Calculated properties

Calculations on Y2FeCoGe4 (C2) (ε_biax = +2.25% in the (001) plane, all other strains zero) with DFT (PBEsol) yield a D(E) averaged from about 0.4 eV below to about 0.4 eV above E$_{F}$ of 0.758 states/eV per atom, a strain energy of 14.03 meV/atom and an average in-plane stress (tensile positive) of 5.448 GPa.

Calculations on gold copper gallium telluride (AuCu$_{2}$GaTe$_{4}$) (Amm2) with r2SCAN+SOC yield a D(E) averaged from about 0.4 eV below to about 0.4 eV above E$_{F}$ of 0.423 states/eV per atom.

Calculations on scandium zirconium nitride (Sc$_{8}$ZrN$_{6}$) (R-3) (4.5 GPa) with MS-PBEl yield a D(E) averaged from about 0.4 eV below to about 0.4 eV above E$_{F}$ of 0.330 states/eV per atom.

Calculations on Ag8Al3Ga3 (Pm) (Pm order with 42% unlike pairs) with HSE12s yield a D(E) averaged from about 0.4 eV below to about 0.4 eV above E$_{F}$ of 0.245 states/eV per atom.

Calculations on MoCoSi (Pnma) with HSEsol+SOC yield a D(E) averaged from about 0.4 eV below to about 0.4 eV above E$_{F}$ of 0.511 states/eV per atom.

With r2SCAN+SOC, we obtain for Cu4Ba2SrCaBi4 (C2/m) a D(E) averaged from about 0.4 eV below to about 0.4 eV above E$_{F}$ of 0.183 states/eV per atom.

With r2SCAN meta-GGA, we obtain for Ga$_{3}$Se$_{3}$S (R-3m) a D(E) averaged from about 0.4 eV below to about 0.4 eV above E$_{F}$ of 0.265 states/eV per atom, a shear modulus (VRH average) of 23.57 GPa, a Young's modulus (Voigt–Reuss–Hill average) of 63.40 GPa, a C$_{11}$ of 103.8 GPa, a C$_{12}$ of 48.58 GPa and a C$_{13}$ of 47.48 GPa.

With r2SCAN+rVV10, we obtain for PtNi7Ge4 (P-3m1) a D(E) averaged from about 0.4 eV below to about 0.4 eV above E$_{F}$ of 0.510 states/eV per atom.